In5AlN4As2 (space group P3m1) | WC | theoretical energy band gap 0.00 eV